We ran revTPSS on trigonal Ga2Ni2Si (P3m1) and found that its computed E_g is 0.00 eV. We ran the study of a defect (r²SCAN, against HSE06's band edges, with one trapped carrier's self-interaction removed) on interstitial sodium in beta-BeO and found that its defect formation energy for a midgap Fermi level, minimized over the allowed atomic chemical potentials is 3.77 eV and its E_f(Na_i) at E_F = E_VBM + E_g/2 with μ_Na at its elemental value is 3.77 eV. We ran r²SCAN+rVV10 on triclinic Bi15TlO8F32 (P1) and found that its incompressibility is 57 GPa. When Sr5Nb2O10 (C2221) is calculated with r2SCAN, the net spin moment is 0.00 Bohr magnetons per atom. We ran HSE06 on trigonal PdGeTeO6 (P312) and found that its computed E_g is 3.38 eV. We ran r2SCAN on the tetragonal HfScAgSe2S2 (210) surface (P4_122) and found that its surface energy σ is 0.66 J m-2. When cubic V4CoLiO8 (F-43m) is calculated with r2SCAN, the mean atomic volume is 10.1 Å³/atom. When rhombohedral Mg10Li4Na2O13 (R-3m) is calculated with r²SCAN+rVV10, the ΔH_f is -2.57 eV atom⁻¹. We ran r2SCAN on triclinic Hf5Y2O13 (P1) and found that its elastic shear modulus is 91 GPa and its Young's modulus E is 238 GPa. We ran r2SCAN on hexagonal Tc3Lu2Ge (P6_3/mmc) and found that its elastic shear modulus is 54 GPa and its Young's modulus E is 147 GPa. We ran r2SCAN on tetragonal Cr2Ti (I4/mmm) and found that its computed E_g is 0.00 eV. When the hexagonal La5Ge3 (10-12) surface (P6_3/mcm) is calculated with r²SCAN+rVV10, the surface energy σ is 0.95 J m-2. When Mg2FeTi3N6 (C2/m) is calculated with r2SCAN, the net spin moment is 0.00 Bohr magnetons per atom. When the (20-25) surface of TlV4S8 (R3m) is calculated with r2SCAN, the surface energy σ is 0.22 J m-2. When interstitial hydrogen in cubic IrAsTe (P2_13) is calculated with r²SCAN+rVV10, against HSE06's band edges, the donor transition level below the conduction band minimum is 0.08 eV, the acceptor transition level relative to the valence band maximum is 1.38 eV, the deepest defect transition level, from the nearer of the VBM and CBM is 0.08 eV and the defect formation energy of interstitial hydrogen in the +1 charge state for E_F at the top of the valence band is 0.66 eV. We ran r2SCAN on the (10-11) surface of Mn8Co13Sb8 (R3m) and found that its surface energy σ is 1.67 J m-2. When rhombohedral InYO3 (R-3) is calculated with HSE06+D3, the ΔH_f is -2.71 eV atom⁻¹. We ran r2SCAN on the monoclinic V5S6 (001) surface (C2/m) and found that its molecular H2O adsorption energy (DFT, r2SCAN) is -0.88 eV. When zinc incorporated on the indium sublattice in hexagonal AlInS3 (P6_1) is calculated with r²SCAN, against HSE06's band edges, the donor transition level below the conduction band minimum is 2.57 eV. When monoclinic Dy2Si9B36C (Cm) is calculated with HSE06 (remark: 4f levels left out), the computed E_g is 1.84 eV. We ran r2SCAN on the cubic ZnNi2Si (110) surface (Fm-3m) (spin polarization neglected) and found that its surface energy σ is 1.38 J m-2. We ran r²SCAN+rVV10 on rhombohedral Mg15Bi2Te12 (R-3) and found that its ΔH_f is -0.80 eV atom⁻¹. When orthorhombic ZnSiN2 (Pna21) is calculated with r²SCAN+rVV10, the mass per unit volume is 4.93 g/cm^3, the energy relative to competing phases is -213 meV/atom and the cohesive energy E_c is 5.04 eV atom⁻¹. We ran r2SCAN on the orthorhombic TiHf3N2 (111) surface (Amm2) and found that its surface energy σ is 2.57 J m-2.